Compound & Symmetry & Case & Theory & Remark & Result \\
\hline
tetragonal BaCuAs & No. 109 & (100) face, slab thickness = 4.4 Å & rev-vdW-DF2 & - & electron affinity (EA) 1.89 eV \\
YPd4Ga8 & I4/mmm & Sn substituting for Ga (14-fold site), 12.5% Sn & r²SCAN & - & density of states within about 0.4 eV of the Fermi energy 0.320 states/eV per atom \\
trigonal CsScGeBr$_6$ & No. 149 & (11$\bar{2}$0) face, slab thickness = 10.5 Å & GGA-PBEsol & - & valence band maximum below the vacuum level 6.14 eV \\
Ba3Ag2Sn2 & C2/m & (010) surface, 7.4 Å film & AM05 & doubtful: it includes the strain energy of another functional's geometry & E$_{surf}$ 0.73 J/m2 \\
trigonal Mg$_2$Ge & No. 157 & neutral H$_{\mathrm{i}}$ center, 27-atom host supercell, Ge-rich regime & HSE & doubtful: it includes the strain energy of another functional's geometry & defect formation energy 0.47 eV \\
D022 VPt$_3$ & No. 139 & Sn$_{\mathrm{V}}$ center, substituted fraction x = 1/9 & GGA-PBEsol & doubtful: two programs disagree under PBEsol & total spin magnetic moment of the cell 1.991 Bohr magnetons \\
TaW3 & Immm & (010) surface, 6.7 Å film & WC & doubtful: it includes the strain energy of another functional's geometry & E$_{surf}$ 3.48 J/m2 \\
orthorhombic Cu$_2$LaSbO$_2$SSe & No. 44 & - & HSE & - & formation energy referenced to the P4mm phases of Cu$_2$Sb$_2$O$_2$SSe and Cu$_2$La$_2$O$_2$SSe -51.51 meV/atom \\
La$_2$Pd$_6$P & - & (0001) film, slab thickness of about 11 Å, indexed in the ordered cell, Pd atoms nearest the surface replaced with Pt & r²SCAN & doubtful & density of states within about 0.2 eV of the Fermi energy 0.501 states/eV per atom \\
monoclinic Ag$_2$HfP$_2$ & No. 12 & - & r²SCAN & - & lattice constant a 6.874 Å; lattice parameter b 3.970 Å; c 6.726 Å; calculated density 8.254 g/cm³; mean nearest-neighbour distance 2.579 Å; average nearest-neighbor distance around Ag (CN = 4) 2.615 Å \\
Pd3InAs & P1 & neutral Pd vacancy (site 6 of 6), 30-atom cell, from the pure elements & AM05 & doubtful: it includes the strain energy of another functional's geometry & defect formation energy 1.47 eV \\
orthorhombic ordered Mg$_{0.5}$Hg$_{0.5}$S & No. 26 & neutral Vac$_{\mathrm{S}}$ center (site 2 of 2), 32-atom simulation cell, with respect to the elemental phases & r²SCAN & - & defect formation energy 2.37 eV \\